Computed values

crystal  symmetry  system  observed  theory  remark  result
decomposition of chemisorbed or physisorbed CH3CH(CH3)NCCH3 to surface-bound CH3CH(CH3)NCCH2 and H on Ni/Si-terminated NiSi(111)  -  -  -  rev-vdW-DF2  not checked against measurements  reaction energy with each species adsorbed separately 0.02 eV
cubic copper  Fm-3m, cubic  (3 3 5) surface plane, stepped surface with (111) terraces, unreconstructed  Cu (Fm-3m): work function = 4.5 eV (photoelectric)  PBEsol  not checked against measurements  vacuum work function 4.69 eV
monoclinic ZrO2  P21/c  interstitial Mn, in the lowest form on its migration path  -  r2SCAN  a rival form or path lies close; the supercell may bias an open shell's anisotropy; not checked against measurements  minimum eigenvalue of the elastic dipole tensor P(q = +3), electron chemical potential at the VBM (positive for a defect that expands the host) -0.1 eV; second-largest principal value of the elastic dipole tensor P_ij at q = +3 with the Fermi level at the valence band edge (positive sign for expansion) 11.7 eV; maximum eigenvalue of the elastic dipole tensor P_ij for q = +3 and E_F = E_VBM (positive = expansive) 18.2 eV
NH3* on Ni(111)  -  -  -  optB88-vdW//rev-vdW-DF2  the same calculation in rev-vdW-DF2 missed its lab check on binding energies  harmonic Gibbs free energy of adsorption at 10 Pa and 200 °C 0.13 eV; harmonic Gibbs free energy of adsorption at 10 Pa and 300 °C 0.34 eV; harmonic Gibbs free energy of adsorption at 10 Pa and 400 °C 0.55 eV
orthorhombic Li4Ba3Sb4  Immm, orthorhombic  r2SCAN-optimized geometry with lattice parameters a < b < c  -  r2SCAN  without dispersion, so weakly bound layers or chains may lie too far apart; its Fermi surface is small, so slight doping could change this greatly; it has a gap, or nearly one, in some functional, so may be no metal  G/A (ballistic) across (001) 0.00352 ×10¹⁵ S/m²; G/A (ballistic) across (100) 0.0149 ×10¹⁵ S/m²; G/A (ballistic) across (010) 0.0249 ×10¹⁵ S/m²; G/A (ballistic) across (110) 0.0188 ×10¹⁵ S/m²; G/A (ballistic) across (101) 0.0143 ×10¹⁵ S/m²; G/A (ballistic) across (011) 0.0226 ×10¹⁵ S/m²
monoclinic hafnium(IV) oxide  P2_1/c, monoclinic  Hf-site Ag, total magnetization (μB): 1 for q = -2, 0 for q = -3  -  HSE06  -  configuration-coordinate difference ΔQ between the q = -2 and q = -3 equilibrium geometries 4.70 amu^½ Å; max. atomic displacement, -2/-3 0.41 angstrom
gas-phase reaction La(tBu)3 → LaH(tBu)2 + Me2C=CH2  -  -  -  PBE0-D3(BJ)  not checked against measurements; the saddle lies below the separated products  ΔH^‡(298 K), single step 54.3 kJ mol⁻¹; molar entropy of activation for one step at 298 K and 1 bar -11 J/(mol K)
native copper oxide modeled as Cu2O(100) with 5.6 bridging OH nm⁻²  -  tricarbonyl(trimethylenemethane)ruthenium adsorbed on a full inhibitor layer of butylphosphonic acid (bound by BuPO3H2 + OH* → PC4H10O3* + H2O; 5.6 per nm²), less one molecule per cell,, in-plane cell area 1.43 nm², pressure of the gas 10 Pa  -  transition-state theory on r²SCAN+rVV10  not checked against measurements; the reference layer relaxed to a lower form; with estimated vibrations  log10 of the equilibrium fractional coverage by the intact molecule at 250 °C, ignoring reactions -8.4
interstitial molecular O2 in amorphous In-Ga-Zn-O with In:Ga:Zn of 1:1:2  -  site next to a void, relaxing at q = 0 to triplet O2 with no O–metal bonds  -  HSE06  a learned potential made the glass; not checked against measurements, and a related check on crystals missed; one site in one model; includes a lasting rearrangement of the glass  (0/2-) defect level below the bottom of the conduction band 0.94 eV; (0/-) defect level below the bottom of the conduction band 0.78 eV; (-/2-) defect level below the bottom of the conduction band 1.09 eV
4H-carborundum  P6_3mc, hexagonal  H–H complex (H_i–H_i), lowest-energy structure taken separately for each charge  -  HSE06  the pair may not be bound; not checked against measurements  relaxation volume in charge state +2 with the Fermi level at the valence band maximum 6.2 Å^3; relaxation volume of the defect with charge +2, electron chemical potential at the CBM 7.0 Å^3; sensitivity of the defect formation energy to biaxial tensile strain in the (001) plane, charge state +2, electron chemical potential at the VBM -238 meV/%; strain sensitivity of the defect formation energy under [100] uniaxial tensile stress, signed minimum over orientations (q = +2, Fermi level at VBM) -100 meV/%; maximum strain derivative of the defect formation energy over orientations, uniaxial tension along [100], charge state +2, Fermi level at the VBM -92 meV/%
[Bi(C2O4)(H2O)6]⁺ dissolved in water  -  square antiprismatic, singlet, ligand bound by 2 carboxyl O; ligand, in any protonation state: oxalate  -  B3LYP-D4/C-PCM with no outer waters  -  shortest Bi–O bond distance to the ligand's carboxyl O 2.321 angstrom; length of the longest bismuth–carboxyl oxygen bond 2.345 angstrom; r_min(Bi–O_water) 2.504 angstrom; longest Bi–water bond distance 2.704 angstrom
formation of the SiClBr⁺/Br⁻ ion pair in electron collisions with free SiClBr2 molecules  -  -  -  ωB97M-V//ωB97X-D3(BJ)  not checked against measurements  minimum energy thermochemically required for the reaction at 0 K 8.18 eV
bare amorphous InGaZnO4  -  surface In atom (bonded to 4 O, and to Cl of the adsorbate; 1.2 Å below the adsorbate-free surface's top heavy atom) beside intact adsorbed ZrCl4, coverage 0.86 per nm²  -  r²SCAN+rVV10  one small patch, and a learned potential made the glass  smallest bonded In–O distance 1.97 angstrom; longest In–O bond 2.33 angstrom; In–Cl bond length to the adsorbate 2.57 angstrom
reaction ZrOI(g) → ZrO(g) + I(g)  -  -  -  CCSD(T)//ωB97X-D3(BJ)  not checked against measurements; some of this molecule's thresholds have a large triples correction; a ground state's spin is unsure  bond strength (BDE, 0 K) 3.27 eV
bare RuAl(110)  -  Cl atom (in Cl4W; bonded to W, and to Ru of the surface) of reacted WCl6 (split into Cl4W (on Al and Ru) and 2 × Cl (on Al and Ru)), coverage 1.00 per nm²  -  RPBE ΔSCF on r²SCAN+rVV10 geometries  not checked against measurements; other products may be lower  Cl 2p3/2 binding energy plus the adsorbate-free surface's work function minus the 2p3/2 binding energy of Cl bonded to W in gaseous WCl6 -2.20 eV
3-atom Pt nanocluster on Ru(0001) with O occupying 25% of the hcp hollows in a (2×2) superstructure  -  putative global minimum, unreacted with the surface  -  PBEsol  the same calculation in r2SCAN+rVV10 missed its lab check; the program warned about an electronic state  per-atom atomisation energy of the adsorbed cluster into gas-phase atoms, leaving the clean slab 5.50 eV
gaseous BMe(OtBu)  -  name: (tert-butoxo)(methyl)boron  -  binary-encounter-Bethe (BEB) theory on Hartree-Fock orbitals with an ωB97M-V threshold  not checked against measurements  total electron-impact ionization cross section Q_ion(8 eV) 0.198 Å²; total electron-impact ionization cross section Q_ion(10 eV) 0.524 Å²; total electron-impact ionization cross section Q_ion(12 eV) 0.794 Å²; total electron-impact ionization cross section Q_ion(15 eV) 1.70 Å²; total electron-impact ionization cross section Q_ion(20 eV) 5.18 Å²; total electron-impact ionization cross section Q_ion(30 eV) 10.6 Å²
scandium-doped GaN, hexagonal BN-like polymorph with planarity enforced, 25% cation-site doping  -  epitaxial constraint: wurtzite-phase (0001), biaxial strain -3%, single quasirandom configuration, Ga36Sc12N48  -  PBEsol  not checked against measurements  a 3.170 angstrom; c lattice parameter 5.521 angstrom
cubic diindium trioxide  -  Ge–N complex (Ge_In–N_O), charge +3, spin 1/2, on the In site with 6 O at a mean 2.19 Å, about C1 symmetry, nucleus: Ge with 4 O at 1.84 to 1.93 Å and 1 N at 1.87 Å, part of the defect, 1.87 Å from the atom with the most spin  -  DD-PBE0 on HSE06 geometries  -  e²qQ/h of ⁷³Ge -16.8 MHz; local spin population from Voronoi analysis -0.003 electrons
AbA/BaB/AbA-stacked 3-layer MoS2  -  stacking listed bottom to top, anions in uppercase  -  optB86b-vdW  not checked against measurements  valence band edge E_v relative to the vacuum above the top surface -5.587 eV; E_CBM − E_vac (top side) -4.492 eV
initially bare Ir(111), after adsorbing 1.3 S per nm²  -  removal of one surface atom as Ir(g), 0.76 nm² cell  -  RPBE//r²SCAN+rVV10  not checked against measurements; an upper bound  energy cost of removal at the easiest site found, with any ligands abstracted from the surface 8.36 eV
Ge(111):F (1 F per top Ge)  -  etch step (*Ge)2GeF2 + HF(g) → (*Ge)GeF3 + *GeH (HF breaking the Ge-Ge back bond; once the site has reacted with 1 F2), periodic slab with a lateral area of 1.25 nm²  -  transition-state theory on r²SCAN+rVV10  this method missed its lab check on barriers; an adsorbed atom starts beneath the surface; other bonds change too  log10 of the elementary-step rate per free surface site in s⁻¹ from the gas at p = 1 Torr and T = 25 °C -12.5; log10 of the elementary-step rate per free surface site in s⁻¹ from the gas at p = 1 Torr and T = 250 °C -5.5; log10 of the elementary-step rate per free surface site in s⁻¹ from the gas at p = 1 Torr and T = 600 °C -1.6; log10 of the elementary-step rate constant in s⁻¹ from the adsorbed state at T = 25 °C -8.9; log10 of the elementary-step rate constant in s⁻¹ from the adsorbed state at T = 250 °C 0.6; log10 of the elementary-step rate constant in s⁻¹ from the adsorbed state at T = 600 °C 5.7
amorphous In-Ga-Zn oxide (In:Ga:Zn = 10:1:1)  -  In atom (bonded to 5 O at 2.07 to 2.31 Å), defect-free, quenched sample 4  -  LAK on r²SCAN geometries  such values missed their lab check, which had only other elements; a learned potential made the glass  ¹¹⁵In C_Q -161 MHz
native cobalt oxide, modelled as wurtzite CoO(0001) with 5.7 bridging OH/nm²  -  H2 adsorbed on a full inhibitor layer of aniline (bound by aniline + OH* → C6H6N* + H2O; 3.6 per nm²), in-plane cell area 1.40 nm², pressure of the gas 10 Pa  -  transition-state theory on rev-vdW-DF2//r²SCAN+rVV10  r2SCAN+rVV10 missed its lab check on layers' densities and losses; includes a rearrangement of the surface; the reference surface relaxed to a lower form; this method nearly closes the oxide's gap  log10 of the equilibrium fractional coverage by the intact molecule at 250 °C, ignoring reactions -7.1
α-cristobalite SiO2(101) with 4.9 single silanols per nm²  -  C atom (in C2H6NSi; bonded to 3 H and N) of the adsorbed product of the step O-SiH(NMe2)2* → O-SiH(NMeCH2)* + HNMe2 (earlier: SiH(NMe2)3 binds at O-H and loses NMe2 as HNMe2), coverage 0.61 per nm²  -  r²SCAN on r²SCAN+rVV10 geometries  the product may have lower forms  Q_Bader of C (ground state) 0.41 e; q_Bader(C) with the core hole (hole charge included) -0.73 e; number of electrons gained by the adsorbate on core-hole formation from Bader analysis, which overestimates the charge transfer 0.09
isolated neutral Mn–Re atom pair  -  lowest state identified, atoms colliding head-on, vs. initial relative kinetic energy  -  scalar-relativistic Hartree-Fock  not checked against measurements  apsis of the collision at 300 eV 0.847 angstrom; apsis of the collision at 1000 eV 0.638 angstrom; apsis of the collision at 3000 eV 0.4611 angstrom
hydroxylated β-Ga2O3(010), with 5.8 terminal OH and 5.8 bridging OH per nm², after adsorbing 4.4 HF per nm²  -  removal of one surface atom as H2O(g), 1.37 nm² cell  -  HSE06//r²SCAN+rVV10  not checked against measurements; an upper bound  energy cost of removal at the easiest site found, with any ligands abstracted from the surface 0.76 eV
beta-trisilicon tetranitride  P6_3/m, hexagonal  Ti interstitial, charge +2, spin 1, about S6 symmetry, nucleus: Si with 4 N at 1.70 to 1.77 Å, 2.84 Å from the atom with the most spin, mean of 6 alike  -  HSE06  the isotropic part lacks core polarization  ²⁹Si Fermi contact term -1.02 MHz; A_dip(²⁹Si) (A∥ = A_iso + 2A_dip) -0.61 MHz
the gas-phase ion-pair formation e⁻ + IrOF2 → IrOF⁺ + F⁻ + e⁻  -  -  -  r²SCAN-D4//ωB97X-D3(BJ)  not checked against measurements  minimum energy thermochemically required for the reaction at 0 K 10.88 eV
an O vacancy holding one H in amorphous In-Zn oxide (In:Zn = 2:1)  -  charge -1, with H bonded to Zn at 1.70 Å, Zn at 1.74 Å, In at 2.39 Å, and 2.74 Å from the nearest O  -  r2SCAN  a learned potential made the glass; this method's wavenumbers just missed their lab check  harmonic ν_max of H 1342 cm-1; Bader charge of H -0.46 e
wurtzite AlN alloyed with Sc at 41.7% of the cation sites  -  single-domain (0001) epitaxial film, -2% biaxial strain, alloy modeled by one Al28Sc20N48 SQS  -  LDA  not checked against measurements  e33 piezoelectric coefficient 2.43 C/m²; e31 piezoelectric coefficient -0.83 C/m²; e15 piezoelectric coefficient -0.34 C/m²; substrate-clamped piezoelectric coefficient (e31,f) -2.67 C/m²
amorphous In-Zn-O with In:Zn = 1:3  -  Zn atom (neighbours O at 1.98, 2.00, 2.03 and 2.06 Å; nearest metal Zn at 2.81 Å; 2.42 Å from the defect) at interstitial H (charge +1; as a hydroxyl; nearest metals Zn at 2.4 Å, Zn at 2.4 Å, Zn at 2.4 Å, In at 2.5 Å and In at 2.7 Å)  -  LAK on r²SCAN geometries  such values missed their lab check; a learned potential made the glass  QCC C_Q for Zn-67 21.5 MHz; asymmetry parameter of the nuclear quadrupole interaction 0.02